compound, symmetry, case, theory, result
Ta3Ru4Cu, Pmmm, +4.5% uniaxial strain along [001], MACE-MPA-0 (machine-learned potential), strain energy Es 21.21 meV/atom; uniaxial normal stress (compression negative) 9.623 GPa
Au1 Ge1 Sc1, F-43m, "+1.6% [111] uniaxial strain, lateral dimensions fixed", PET-OMAD-S (machine-learned potential), strain energy Es 2.790 meV/atom; uniaxial normal stress (compression negative) 2.782 GPa
C1 Ge1 Si2, I-42d, "(001) biaxial strain, ε∥ = -2.25%, ε⊥ = 0", LDA, strain energy Es 15.72 meV/atom; mean biaxial stress (tension positive) -7.996 GPa
BaSr2Tl3S3Cl3, Cm, "+2% biaxial strain in the (001) plane, other dimensions held", r2SCAN, strain energy Es 4.536 meV/atom; mean biaxial stress (tension positive) 1.082 GPa
Ba1 S1 Se3 Sr5 Te2, Cm, "-2.4% [100] uniaxial strain, lateral dimensions fixed", SOGGA, strain energy Es 5.901 meV/atom; uniaxial normal stress (compression negative) -2.563 GPa
Ag1 Cu3 Ir1, Cm, (001)-plane biaxial strain: +3.6%, HSE12s, strain energy Es 30.11 meV/atom; mean biaxial stress (tension positive) 8.868 GPa
As1 H1 Sr1, P2_1/m, (010)-plane biaxial strain: +0.8%, LAK, strain energy Es 0.591 meV/atom; mean biaxial stress (tension positive) 0.526 GPa
As1 Ga3 P2, P3m1, (0001)-plane biaxial strain: -1.5%, PBEsol, strain energy Es 6.128 meV/atom; mean biaxial stress (tension positive) -2.929 GPa
Ag2HgGeTe4, I-42m, +1.5% biaxial strain in the (100) plane, r2SCAN, strain energy Es 1.759 meV/atom; mean biaxial stress (tension positive) 0.585 GPa
Ba2 Cu1 F1 O2, R-3m, (0001)-plane biaxial strain: -1%, PBEsol, strain energy Es 1.032 meV/atom; mean biaxial stress (tension positive) -0.791 GPa
wurtzite cadmium telluride, -, shear strain of +3% between the [11-20] and [1-100] directions, r2SCAN, strain energy Es 1.297 meV/atom; shear stress 0.400 GPa
Sc2InAlN4, P4mm, +2.25% biaxial strain in the (001) plane, PBEsol, strain energy Es 11.48 meV/atom; mean biaxial stress (tension positive) 7.264 GPa
monoclinic copper germanium sulfide, Cc, (001)-plane biaxial strain: +0.75%, r2SCAN+D3(BJ)-ATM, strain energy Es 1.094 meV/atom; mean biaxial stress (tension positive) 1.279 GPa
Al2 Ga2 S7 Sr2 Te1, Cm, under uniaxial strain of -1.2% in the [100] direction, PET-OMAD-S (machine-learned potential), strain energy Es 0.540 meV/atom; uniaxial normal stress (compression negative) -0.605 GPa
Cd3Zn3SeTe5, P3m1, "+3% uniaxial strain along [0001], other dimensions held", Stillinger-Weber (force field), strain energy Es 7.089 meV/atom; uniaxial normal stress (compression negative) 2.506 GPa
Au1 Ga1 Te2, I-42d, under uniaxial strain of +3.6% in the [110] direction, r2SCAN0, strain energy Es 7.444 meV/atom; uniaxial normal stress (compression negative) 2.198 GPa
scheelite lanthanum niobate, -, under uniaxial strain of +3% in the [001] direction, PBEsol, strain energy Es 4.744 meV/atom; uniaxial normal stress (compression negative) 3.618 GPa
In1 Li1 Pt1 Zr1, F-43m, (001)-plane biaxial strain: +2%, vdW-DF3-opt2, strain energy Es 6.640 meV/atom; mean biaxial stress (tension positive) 3.155 GPa
Al4 As2 In1 P3, Imm2, "(001) biaxial strain, ε∥ = -3.6%, ε⊥ = 0", SevenNet-l3i5 (machine-learned potential), strain energy Es 32.11 meV/atom; mean biaxial stress (tension positive) -6.737 GPa
indium phosphide, -, (110)-plane biaxial strain: -0.75%, PET-MAD-S 1.6 (machine-learned potential), strain energy Es 1.110 meV/atom; mean biaxial stress (tension positive) -0.927 GPa
Al3 N2 P1, Imm2, (001)-plane biaxial strain: -1.6%, LDA, strain energy Es 3.994 meV/atom; mean biaxial stress (tension positive) -3.082 GPa
Al4 As4 S1 Zn1, R3m, (0001)-plane biaxial strain: +2.4%, AM05, strain energy Es 11.57 meV/atom; mean biaxial stress (tension positive) 3.383 GPa
F6 Li1 Tl1 Zr1, P312, (0001)-plane biaxial strain: -1.5%, BEEF-vdW, strain energy Es 1.739 meV/atom; mean biaxial stress (tension positive) -0.797 GPa
H1 Te1 Y1, P-6m2, under uniaxial strain of -2.4% in the [0001] direction, PBEsol, strain energy Es 4.780 meV/atom; uniaxial normal stress (compression negative) -3.359 GPa
S1 Se1 Zr1, P2_1/m, (100)-plane biaxial strain: -1.5%, rVV10, strain energy Es 4.871 meV/atom; mean biaxial stress (tension positive) -2.152 GPa
S4 Se2 Sn3, C2/m, under uniaxial strain of -3% in the [010] direction, PET-MAD-S 1.6+D3(BJ) (machine-learned potential), strain energy Es 7.372 meV/atom; uniaxial normal stress (compression negative) -3.393 GPa
LiBiS2, R-3m, "+1.5% biaxial strain in the (0001) plane, other dimensions held", r2SCAN+D4, strain energy Es 3.728 meV/atom; mean biaxial stress (tension positive) 1.898 GPa
gallium nitride, -, under uniaxial strain of +1.2% in the [1-100] direction, PBEsol, strain energy Es 1.422 meV/atom; uniaxial normal stress (compression negative) 3.429 GPa
As1 Nb1 P1 Ta1, Pc, (010)-plane biaxial strain: +1%, PBEsol, strain energy Es 4.473 meV/atom; mean biaxial stress (tension positive) 4.298 GPa
Cu2HgSnS4, I-42m, "+1.5% biaxial strain in the (001) plane, other dimensions held", PBEsol, strain energy Es 4.507 meV/atom; mean biaxial stress (tension positive) 2.235 GPa
B1 Ga3 P4, P-4m2, (001)-plane biaxial strain: +2.25%, LDA, strain energy Es 9.167 meV/atom; mean biaxial stress (tension positive) 3.647 GPa
β-vanadium pentoxide, -, under uniaxial strain of +2.4% in the [100] direction, LDA, strain energy Es 3.423 meV/atom; uniaxial normal stress (compression negative) 4.464 GPa